H2CoSeO5 [C2/c], -1% biaxial strain in the (001) plane | PBE | lattice constant a 7.016 Å | lattice constant b 8.085 Å | lattice constant c 7.707 Å | density 3.696 g/cm³ | mean distance to the nearest neighbour 1.496 Å | shortest distance from H to its first shell of neighbours 1.001 Å
In3AlP4 [R3m] | PBEsol | lattice constant a 4.084 Å | lattice constant c 40.04 Å | density 4.267 g/cm³ | mean distance to the nearest neighbour 2.472 Å
Li$_2$Ni$_3$TeO$_8$ [No. 166] | PBE+U | lattice constant a 5.905 Å | lattice constant c 14.86 Å
TiNb$_3$Al$_2$C$_2$ [No. 156] | PBEsol | lattice constant a 3.069 Å | lattice constant c 13.85 Å | density 5.948 g/cm³ | mean distance to the nearest neighbour 2.322 Å | shortest distance from Nb to its first shell of neighbours 2.158 Å | longest distance from Nb to its first shell of neighbours 2.176 Å